According to r2SCAN, Ga3Ir2Ti3 (space group No. 189) has a reflectance (450 nm) of 51 %, a reflectance (550 nm) of 54 %, a reflectance (633 nm) of 64 % and a reflectance (650 nm) of 64 %.